First-principles data

Mo₄SeS₃Te₄, tungsten-for-molybdenum substitution (next to 2 S, 1 Se and 3 Te) in a sheet, 1 in 16; HSE06@PBE (remark: doubtful); electron affinity 4.17 eV